DFT results

[HISS] O dangling bond (backed by one Hf) with F in place of the O near the interface of amorphous HfO2 on monolayer WS2, 2.0 angstroms inside the HfO2 (amorphous) from interface 1 (remark: one site in one model; shallow levels aren't counted): stable charge across the gap of monolayer WS2 = 0.00 e